Calculated properties

Within DFT-PBEsol, Ru₅Ga (space group No. 65) (remark: doubtful) is found to have a cell parameter along the b axis of 11.54 angstrom.
CO2 (space group C2/c) was studied in r²SCAN+D3(BJ), where its cell parameter along the b axis equals 6.120 angstrom, its calculated density equals 1.599 g/cm³, its mean distance to the closest neighbouring atom equals 1.160 angstrom and its cell angle beta (conventional cell) equals 103.1 degrees. In experiments on CO2 (dry ice, Pa-3), the density is 1560 kg/m³.
Within DFT-r2SCAN, Zn₃Al (space group No. 12) (+1% biaxial strain in the (010) plane) (remark: doubtful: the k-mesh, or the interpolation on it, may be too coarse) is found to have a cell parameter along the b axis of 2.890 angstrom, a calculated density of 6.144 g/cm³, a longest Zn–X distance (X = first-shell neighbor) of 2.890 angstrom and a lattice strain Δd/d_0 of the (010) planes of -0.907 %.
ScAlN₂ (space group No. 26) (+1.5% uniaxial strain along [010]) was studied in DFT-PBEsol (remark: doubtful), where its cell parameter along the b axis equals 6.193 angstrom, its unit-cell edge length c equals 4.421 angstrom, its longest Al–X distance (X = first-shell neighbor) equals 2.021 angstrom and its mean ε_trans equals -0.996 %.
LiO₈ (space group No. 8) was studied in DFT-r2SCAN (remark: doubtful: two programs disagree under PBEsol), where its cell parameter along the b axis equals 5.962 angstrom, its mean distance to the closest neighbouring atom equals 1.315 angstrom, its minimum distance from O to its nearest neighbors equals 1.209 angstrom and its longest O–X distance (X = first-shell neighbor) equals 1.236 angstrom.
Within HSE06+D3, F (space group No. 64) (at 3 GPa) (remark: doubtful: two programs disagree under rVV10) is found to have a cell parameter along the b axis of 3.260 angstrom and a volume change of -20.44 %.
Within DFT-PBEsol, CaSF₆ (space group No. 5) (remark: doubtful) is found to have a cell parameter along the b axis of 6.299 angstrom, a unit-cell edge length c of 6.630 angstrom, a cell angle beta (conventional cell) of 112.7 degrees and a mean distance between the calcium site and the 10 closest atoms of 2.635 angstrom.
BaGa₂Al₄ (space group No. 65) was studied in DFT-r2SCAN, where its cell parameter along the b axis equals 14.94 angstrom, its calculated density equals 4.332 g/cm³ and its mean distance to the closest neighbouring atom equals 2.757 angstrom.
AuNCO (space group No. 63) was studied in DFT-r2SCAN (remark: doubtful: two programs disagree under PBEsol), where its cell parameter along the b axis equals 13.86 angstrom.